Compound  Space group  Case  Theory  Work function φ [eV]
TaV2Nb3N6  P-62m, No. 189  (10-10) slab, 8.7 Å thick film  PBE  4.09
rock-salt InN  Fm-3m  (001) surface, 7.0 Å film  PBE  4.27